When Co5Zn (C2/m) is calculated with r2SCAN, the C44 is 65.9 GPa, the C55 is 120 GPa, the C66 is 140 GPa, the C15 is -55.8 GPa, the C25 is 22.4 GPa and the C35 is 35.6 GPa. We ran r2SCAN on TaPd7 (I4/mmm) and found that its mean Bader atomic volume of tantalum is 12.5 Å3 and its mean Bader atomic volume of palladium is 15.5 Å3. We ran r2SCAN on VFeSi2 (Immm) and found that its net magnetic moment μ is 0.00 μ_B/atom. We ran r2SCAN on MgPd2Si (Cmcm) and found that its color coordinate L* is 80, its CIELAB a* is 1, its CIELAB b* is 5 and its C* value in CIELAB color space is 5. When RbLiPuS3 (P21/m) is calculated with r²SCAN+rVV10, the E_f is -1.69 eV atom⁻¹. We ran r2SCAN on ZrTi2W (P4/mmm) and found that its interband contribution to ε_2 at 3 eV is 16 and its interband contribution to ε_2 at 5 eV is 13. We ran HSE06 on Ca3SnI8 (R-3m) and found that its calculated bandgap energy is 2.69 eV. We ran r2SCAN on Sr3Zn3Ga (C2/m) and found that its C46 is 0.3 GPa. We ran r2SCAN on YPdCuZn (R3m) and found that its E_f is -0.51 eV atom⁻¹. When Y2Ag2GeSi (P-6m2) is calculated with HSE06, the calculated bandgap energy is 0.00 eV. When Ba2Rh4Sb3As (P-4m2) is calculated with r2SCAN, the absolute value of the nuclear quadrupole coupling constant of arsenic is 94.8 MHz and the highest-frequency As NQR line is 47.4 MHz. We ran r2SCAN on La8Ge5S (I-4) and found that its partial DOS of La 5d states at E_F per eV and La atom is 0.99, its partial DOS of La 4f states at E_F per eV and La atom is 0.085, its partial DOS of Ge 4s states at E_F per eV and Ge atom is 0.008, its partial DOS of Ge 4p states at E_F per eV and Ge atom is 0.13 and its partial DOS of S 3p states at E_F per eV and S atom is 0.050. We ran r2SCAN on Ti3MnRu2Al3 (P-62m) and found that its E_f is -0.50 eV atom⁻¹. We ran r2SCAN on LaPt2GaAl (P4/nmm) (remark: elastically unstable) and found that its C11 is 125 GPa, its C12 is 109 GPa, its C13 is 117 GPa, its C33 is 167 GPa, its C44 is 49.3 GPa and its C66 is -24.2 GPa. When TiTa2Nb6 (C2/m) is calculated with r2SCAN, the E_f is 0.01 eV atom⁻¹. We ran r2SCAN on ZrPN3 (C2/c) and found that its effective electron mass at 26° to the [101] direction is 0.56 m_0, its effective electron mass at 9° to the [10−1] direction is 1.0 m_0 and its b-axis electron effective mass is 2.0 m_0. We ran r2SCAN on LiInSi2O6 clinopyroxene and found that its effective mass of holes in the b direction is 3.5 m_0, its effective mass of holes in a direction inclined at 17° to [10−1] is 4.9 m_0 and its effective mass of holes in a direction inclined at 17° to [101] is 9.6 m_0. When CsK2Mn(PO4)2 (C2/m) is calculated with r²SCAN+U shifted to the HSE06 gap, the static index of refraction (electronic only) is 1.73, the clamped-ion dielectric permittivity ε(∞) is 3.00, the refractive index n (λ = 589 nm) is 1.77, the birefringence in the long-wavelength limit is 0.131, the Δn(589 nm) is 0.175 and the reciprocal dispersive power is 19. When Ba6Sn2NS (Fm-3m) is calculated with r²SCAN+rVV10, the Fermi-level density of states is 0.79 per eV per atom. When CaLaGa3 (Cmcm) is calculated with r2SCAN, the unscreened Drude plasma frequency ħω_p is 2.92 eV, the smallest eigenvalue of the unscreened plasma frequency tensor is 1.46 eV, the position of the lowest plasmon resonance is 12.69 eV, the opaque-surface solar absorptance α_sol is 50 %, the daylight transmission at 10 nm thickness is 26 % and the spectral extent of optical hyperbolicity is 0.00 eV. We ran r2SCAN on YCrS3 (Pnma) and found that its log-log slope of magnetic moment versus volume is 0.27 and its bulk modulus of elasticity is 88.5 GPa. We ran r2SCAN on ScPd4Au5 (P-1) and found that its V/N is 16.5 Å³/atom. When SrMnGe2O6 (C2/c) is calculated with r²SCAN+U, the ⟨q_Bader⟩(Sr) is 1.66 e, the ⟨q_Bader⟩(Mn) is 1.58 e, the ⟨q_Bader⟩(Ge) is 2.44 e and the ⟨q_Bader⟩(O) is -1.35 e. When ScTe2 (Cmcm) is calculated with r²SCAN+rVV10, the spectral extent of optical hyperbolicity is 0.70 eV and the mean imaginary dielectric constant ε₂ due to interband transitions at wavelengths of 800 to 2500 nm is 2.7.